DFT results

Formula; Symmetry; expt.; Method; Bulk modulus [GPa]
NbTaK2S6; P4/mmm, #123; -; SevenNet-0 (machine-learned potential); 67
IrNb3Si4; Pm, #6; -; PET-OMat-S (machine-learned potential); 187
Al7P4As2Sb; Cm; -; GFN1-xTB (tight binding); 70
CsCl-type RuSi; Pm-3m, #221; -; r2SCAN; 285
zinc-blende CdTe; F-43m; bulk modulus = 42.5 GPa (zincblende, ultrasonic); PBEsol; 42
Ga3PAs2; P3m1, #156; -; PET-MAD-S 1.6 (machine-learned potential); 67
L12 Tl3La; -; -; PBEsol; 50
SnSi5C6; P3m1, #156; -; PET-OMat-S (machine-learned potential); 183
hawleyite (CdS); -; CdS (hexagonal, P63mc): bulk modulus = 59 GPa (polycrystal, 293 K); PET-OMat-S (machine-learned potential); 54
MgZn2Se3; Imm2; -; LDA; 64
In3GaAs3Sb; Amm2; -; LDA; 56
ZrNbCo4Si4; C2/m, #12; -; MACE-MPA-0 (machine-learned potential); 213